Calculated properties

crystal & space group & experiment & theory & result \\
\hline
KNaTlBi & F-43m & - & r2SCAN+rVV10 & density 6.31 g/cm³; energy above competing phases 59 meV/atom; cohesive energy 2.07 eV/atom \\
AlSbTe & Pnma & - & rev-vdW-DF2 & density 4.97 g/cm³; energy above competing phases 16 meV/atom \\
Cs3RbAuCl3 & Pm-3m & - & r²SCAN & density 3.82 g/cm³; energy above competing phases 33 meV/atom \\
Ag3Al5Se9 & Pna21 & - & r2SCAN+rVV10 & density 4.66 g/cm³; energy above competing phases 15 meV/atom; cohesive energy 3.87 eV/atom \\
BaYbFe$_{6}$Pt$_{2}$Sb$_{24}$ & R$\bar{3}$ & - & r²SCAN & density 8.39 g/cm³; cohesive energy 3.29 eV/atom \\
KNa8V3O3S9 & Cc & - & GGA-PBEsol & density 2.29 g/cm³; energy above competing phases 7 meV/atom \\
Fe2Ir3Sn & P-3m1 & - & r²SCAN & density 15.20 g/cm³; energy above competing phases 149 meV/atom; cohesive energy 5.73 eV/atom; states at Fermi level 0.72 per eV per atom \\
Li$_{6}$Os$_{8}$Ir$_{7}$ & P$\bar{3}$m1 & - & r²SCAN & density 16.71 g/cm³; energy above competing phases 51 meV/atom; cohesive energy 6.03 eV/atom; states at Fermi level 0.67 per eV per atom \\
Ta3V3C & I41/amd & - & r²SCAN & density 11.68 g/cm³; energy above competing phases 166 meV/atom; cohesive energy 6.70 eV/atom; states at Fermi level 0.50 per eV per atom \\
A15 Nb3Sn & Pm-3n & density 8.92 g/cm³ (Cr3Si type, from X-ray cell, X-ray density) & r²SCAN & density 8.84 g/cm³; energy above competing phases -69 meV/atom; cohesive energy 5.87 eV/atom; states at Fermi level 1.38 per eV per atom \\
Li$_{2}$In$_{4}$AlAs$_{3}$Se$_{4}$ & C2 & - & r2SCAN+rVV10 & density 4.77 g/cm³; energy above competing phases 23 meV/atom; cohesive energy 3.47 eV/atom \\
Cr2MoCN2 & P63mc & - & r²SCAN & density 7.09 g/cm³; cohesive energy 5.49 eV/atom; states at Fermi level 0.104 per eV per atom \\
Hf$_{2}$Se & P6$_{3}$/mmc & - & r²SCAN & density 11.56 g/cm³; energy above competing phases -43 meV/atom; cohesive energy 6.02 eV/atom; states at Fermi level 0.35 per eV per atom \\
TaSi2 & I4/mmm & TaSi2 (P6222): density 9.1 g/cm³ (ceramic, 298 K) & r²SCAN & density 9.05 g/cm³; energy above competing phases 82 meV/atom; cohesive energy 6.14 eV/atom; states at Fermi level 0.26 per eV per atom \\
Tl$_{2}$Ge$_{2}$Te$_{3}$ & C2/c & - & r2SCAN+rVV10 & density 6.99 g/cm³; energy above competing phases 93 meV/atom; cohesive energy 3.01 eV/atom \\
MgNiB8O14 & Amm2 & - & r2SCAN+U & density 3.63 g/cm³; energy above competing phases 14 meV/atom \\
MgSn$_{2}$WO$_{6}$ & R3 & - & r²SCAN & density 5.46 g/cm³; energy above competing phases 74 meV/atom; cohesive energy 5.40 eV/atom \\
G-phase MnAl$_{12}$ & - & - & r²SCAN & density 3.03 g/cm³; energy above competing phases 3 meV/atom; cohesive energy 3.63 eV/atom; states at Fermi level 0.29 per eV per atom \\
LaPr$_{4}$Ga & P4/mmm & - & r²SCAN & density 6.35 g/cm³; energy above competing phases 40 meV/atom; states at Fermi level 0.91 per eV per atom \\
HgS & Pnma & HgS (alpha, P3121): density 8.1 g/cm³ (298 K) & r2SCAN+D4 & density 7.75 g/cm³; energy above competing phases 23 meV/atom \\
Tl$_{3}$Ta$_{4}$O$_{12}$ & R$\bar{3}$m & - & r²SCAN & density 8.54 g/cm³; energy above competing phases 80 meV/atom; cohesive energy 6.27 eV/atom; states at Fermi level 0.40 per eV per atom \\
calcite-type AlBO$_{3}$ & - & - & r²SCAN & density 3.60 g/cm³; energy above competing phases 2 meV/atom; cohesive energy 6.62 eV/atom \\
Rb$_{6}$BaPb$_{8}$O$_{12}$ & R3 & - & r²SCAN & density 6.20 g/cm³; energy above competing phases 35 meV/atom; cohesive energy 3.79 eV/atom \\
KNaNb$_{2}$O$_{6}$ & R3 & Na0.5K0.5NbO3 (alloy, Amm2): density 4.46 g/cm³ (ceramic, hot pressed, 98.9% dense) & r²SCAN & density 4.50 g/cm³; energy above competing phases 14 meV/atom; cohesive energy 5.93 eV/atom \\
MgSnTeO6 & P312 & - & r²SCAN & density 6.14 g/cm³; cohesive energy 4.46 eV/atom \\
BaAu$_{2}$GeS$_{4}$ & I222 & - & r²SCAN & density 5.97 g/cm³; energy above competing phases 12 meV/atom; cohesive energy 3.95 eV/atom \\
Ni$_{6}$O$_{7}$ & P$\bar{1}$ & - & r2SCAN+U & density 6.22 g/cm³; energy above competing phases 56 meV/atom \\
TiGeO$_{3}$ & R$\bar{3}$ & - & r²SCAN & density 3.86 g/cm³; energy above competing phases 94 meV/atom; cohesive energy 5.86 eV/atom \\
KSrBi & Pnma & - & r2SCAN+rVV10 & density 4.53 g/cm³; energy above competing phases -38 meV/atom; cohesive energy 2.69 eV/atom \\
TlNi$_{2}$O$_{4}$ & Fd$\bar{3}$m & - & r²SCAN & density 8.03 g/cm³; cohesive energy 4.24 eV/atom; states at Fermi level 0.221 per eV per atom \\
BeGaBO4 & I-4 & - & r²SCAN & density 4.26 g/cm³; cohesive energy 5.89 eV/atom \\
BaAlGe & P$\bar{6}$m2 & - & r2SCAN+rVV10 & density 4.67 g/cm³; energy above competing phases -19 meV/atom; cohesive energy 3.93 eV/atom; states at Fermi level 0.46 per eV per atom \\